Calculated properties

1. N4 Sc4 Ti1 [I4/m, no. 87]: r2SCAN volume per atom 12.3 Å³/atom
2. C1 N2 Nb1 Zr2 [I4mm, no. 107]: r2SCAN enthalpy of formation -1.42 eV/atom
3. ordered Mg0.5Cd0.5Te0.5S0.5 [Pm, no. 6], under +3.6% shear between [001] and [010]: HSE06 avg. NN distance r_NN 2.573 Å, d_min(S–first shell) 2.458 Å, distance from S to its farthest first-shell neighbor 2.696 Å
4. Cr1 Cu2 Pd1 [P4/mmm, no. 123]: HSE06 total magnetic moment per atom 1.13 μ_B/atom
5. Ag3 Ge1 Y1 [P4mm, no. 99]: GAM volume per atom 22.1 Å³/atom
6. Au3 Sn1 Sr2 [R-3m, no. 166]: vdW-DF2 volume per atom 27.9 Å³/atom
7. Al3 Ru2 [I4/mmm, no. 139], -1% strain applied along the [100] axis: r2SCAN computed E_gap 0.00 eV
8. Pd1 Rh2 Zn3 [P4/mmm, no. 123], +1% biaxial strain parallel to (100): r2SCAN average DOS within approximately ±0.2 eV of the Fermi level 0.373 states/eV per atom, strain energy 1.730 meV per atom, avg. in-plane stress (+ = tension) 2.093 GPa